Computed values

Al$_3$SbTe$_3$ (C222$_1$) (carriers: holes) was studied in HSE06 with spin-orbit coupling where it matters, averaged at 300 K, over all directions, where its average effective mass of holes with the HSE06 hybrid functional equals 0.53 m₀. Within HSE06 with spin-orbit coupling where it matters, averaged at 300 K, over all directions, MgZn2Be3Te6 (C2) is found to have an average effective mass of holes with the HSE06 hybrid functional of 0.48 m₀. Within HSE06 with spin-orbit coupling where it matters, averaged at 300 K, Si-I is found to have an average effective mass of holes with the HSE06 hybrid functional of 0.37 m₀. When it is measured, the hole mass is 0.49 m_e (300 K). Within HSE06 with spin-orbit coupling where it matters, averaged at 300 K, over all directions, ordered BeSe$_{0.5}$S$_{0.5}$ (R3m) is found to have an average effective mass of holes with the HSE06 hybrid functional of 0.48 m₀. Al$_3$AsS$_3$ (Pmm2) was studied in HSE06 with spin-orbit coupling where it matters, averaged at 300 K, over all directions, where its average effective mass of holes with the HSE06 hybrid functional equals 0.85 m₀. Within HSE06 with spin-orbit coupling where it matters, averaged at 300 K, over all directions, beta-Be$_3$N$_2$ is found to have an average effective mass of holes with the HSE06 hybrid functional of 1.18 m₀. AlIn$_2$P$_3$ (Cc) was studied in HSE06 with spin-orbit coupling where it matters, averaged at 300 K, over all directions, where its average effective mass of holes with the HSE06 hybrid functional equals 0.62 m₀. Within HSE06 with spin-orbit coupling where it matters, averaged at 300 K, over all directions, Be$_2$Zn$_2$Se$_3$S (Pmn2$_1$) is found to have an average effective mass of holes with the HSE06 hybrid functional of 0.66 m₀. Within HSE06 with spin-orbit coupling where it matters, averaged at 300 K, over all directions, AgBeAlSe3 (P21) (carriers: holes) is found to have an average effective mass of holes with the HSE06 hybrid functional of 1.10 m₀. Within HSE06 with spin-orbit coupling where it matters, averaged at 300 K, over all directions, TlGeCl$_3$ (P2$_1$2$_1$2$_1$) is found to have an average effective mass of holes with the HSE06 hybrid functional of 1.36 m₀. Within HSE06 with spin-orbit coupling where it matters, averaged at 300 K, over all directions, Be$_2$Zn$_2$MgTe$_5$ (C2) (carriers: holes) is found to have an average effective mass of holes with the HSE06 hybrid functional of 0.51 m₀. Within HSE06 with spin-orbit coupling where it matters, averaged at 300 K, over all directions, Al₂BiAs (I-42d) is found to have an average effective mass of holes with the HSE06 hybrid functional of 0.43 m₀. BeCdTe$_2$ (I$\bar{4}$2d) was studied in HSE06 with spin-orbit coupling where it matters, averaged at 300 K, over all directions, where its average effective mass of holes with the HSE06 hybrid functional equals 0.50 m₀. Within HSE06 with spin-orbit coupling where it matters, averaged at 300 K, over all directions, BeCdSe$_2$ (Pna2$_1$) is found to have an average effective mass of holes with the HSE06 hybrid functional of 0.71 m₀. Within HSE06 with spin-orbit coupling where it matters, averaged at 300 K, over all directions, CuBe2AlTe3Se (P1) (carriers: holes) is found to have an average effective mass of holes with the HSE06 hybrid functional of 0.42 m₀. Within HSE06 with spin-orbit coupling where it matters, averaged at 300 K, over all directions, Hf$_2$N$_2$Te (Immm) (carriers: holes) is found to have an average effective mass of holes with the HSE06 hybrid functional of 0.66 m₀. Ag2BeSiTe4 (I-4) (carriers: holes) was studied in HSE06 with spin-orbit coupling where it matters, averaged at 300 K, over all directions, where its average effective mass of holes with the HSE06 hybrid functional equals 0.40 m₀. stannite HgCu$_2$GeS$_4$ was studied in HSE06 with spin-orbit coupling where it matters, averaged at 300 K, over all directions, where its average effective mass of holes with the HSE06 hybrid functional equals 0.74 m₀. BiCa$_2$Br (I4$_1$/amd) (carriers: holes) was studied in HSE06 with spin-orbit coupling where it matters, averaged at 300 K, over all directions, where its average effective mass of holes with the HSE06 hybrid functional equals 0.61 m₀. Pb$_4$Ca$_3$S$_7$ (R3) (carriers: holes) was studied in HSE06 with spin-orbit coupling where it matters, averaged at 300 K, over all directions, where its average effective mass of holes with the HSE06 hybrid functional equals 0.56 m₀. Al$_2$ZnP$_2$S (P3m1) was studied in HSE06 with spin-orbit coupling where it matters, averaged at 300 K, where its average effective mass of holes with the HSE06 hybrid functional equals 1.10 m₀. Mg23ZnSb4As4N8 (Pmm2) was studied in HSE06 with spin-orbit coupling where it matters, averaged at 300 K, over all directions, where its average effective mass of holes with the HSE06 hybrid functional equals 0.29 m₀. Within HSE06 with spin-orbit coupling where it matters, averaged at 300 K, over all directions, Th$_2$SrBaRb$_2$Cs$_2$O$_8$ (Pma2) (carriers: holes) is found to have an average effective mass of holes with the HSE06 hybrid functional of 4.01 m₀. Within HSE06 with spin-orbit coupling where it matters, averaged at 300 K, over all directions, Cu8SiS6 (Pmn21) is found to have an average effective mass of holes with the HSE06 hybrid functional of 1.40 m₀.